First-principles data

With transition-state theory on optB88-vdW//r2SCAN+rVV10 (no better than guessing on published processes), we obtain for the initial uptake of tricarbonyl(cycloheptatriene)molybdenum after the inhibitor pyridine (100 Pa; a full layer wherever it stays) on bare Mo(110) as against amorphous SiO$_{2}$ with 4.1 × 10¹⁴ OH/cm² (precursor at 10 Pa) (remark: r2SCAN+rVV10 missed its lab check on sticking probabilities; first steps on ideal surfaces, not a film's selectivity; one patch of a glass that a learned potential made; the limits are for a further step that takes 1 s or no time; the slab has a lower form; this approach missed its lab check on selectivity; uptake on Mo(110) is rough; uptake on SiO2 may be too low) a lower bound on the uptake rate on Mo(110) relative to that on SiO$_{2}$ at 150 °C, as log10 of -39.7, a lower bound on the uptake rate on Mo(110) relative to that on SiO$_{2}$ at 250 °C, as log10 of -30.7, a lower bound on the uptake rate on Mo(110) relative to that on SiO$_{2}$ at 350 °C, as log10 of -26.1, an upper bound for the uptake rate on Mo(110) relative to that on SiO$_{2}$, as log10, at 150 °C of -36.0, an upper bound for the uptake rate on Mo(110) relative to that on SiO$_{2}$, as log10, at 250 °C of -27.1 and an upper bound for the uptake rate on Mo(110) relative to that on SiO$_{2}$, as log10, at 350 °C of -21.0.